When tetragonal intermetallic HfTiCu (I4mm, tetragonal) (uniaxially strained by +3% along [100]) is calculated with PET-OMat-S (machine-learned potential), the volume is 17 Å^3/atom.

We ran r2SCAN on trigonal HfSn2S4Se2 (P-3m1, trigonal) and found that its electron effective mass is 0.45 m_0.

We ran r2SCAN on monoclinic MgCdSi2Sb2P2 (C2, monoclinic) (remark: doubtful) and found that its ε(0) is 13.

We ran HSE06+D3(BJ) on rhombohedral ScAs3S6 (R3m, rhombohedral) and found that its formation energy from the elements is -0.7 eV per atom.

We ran evGW0@PBEsol on rhombohedral NaYSSe (R3m, rhombohedral) and found that its computed smallest valence-to-conduction band gap at the same k-point is 4.384 eV.

When trigonal Sn4Si3C (P3m1, trigonal) (+0.75% isotropic strain within the (0001) plane) is calculated with PBEsol, the computed energy gap is 0.0 eV.

When trigonal potassium yttrium telluride (KYTe2) (P-3m1, trigonal) is calculated with PBEsol, the lowest q = 0 optical phonon frequency ν_opt (minus sign if imaginary) is 82.32 cm-1, the ε_∞ (isotropic average) is 6.867, the orientation-averaged phonon thermal conductivity at 300 K is 2.597 W/(m·K), the lattice contribution to the thermal conductivity normal to the c axis at 300 K is 3.059 W/(m·K), the κ_ph ∥ c at 300 K is 1.673 W/(m·K) and the average lattice thermal conductivity of the isotopically pure crystal at 300 K is 2.634 W/(m·K).

We ran HISS+SOC on tetragonal WGeSi (P4/mmm, tetragonal) and found that its D(E) averaged from about 0.2 eV below to about 0.2 eV above E_F is 0.069 states/eV per atom.

We ran r2SCAN on tetragonal Ba2MgS2I2 (I4/mmm, tetragonal) and found that its formation energy from the elements is -2.1 eV per atom.

We ran PBEsol on trigonal magnesium zinc oxide (MgZn2O3) (P3m1, trigonal) and found that its formation energy from the elements is -1.9 eV per atom.

When RbLiI2 (Cmcm) is calculated with HSE06, the formation energy from the elements is -1.6 eV per atom.

We ran HSE06 on orthorhombic intermetallic Ti3NbNi2 (Fmm2, orthorhombic) and found that its D(E) averaged from about 0.2 eV below to about 0.2 eV above E_F is 0.796 states/eV per atom.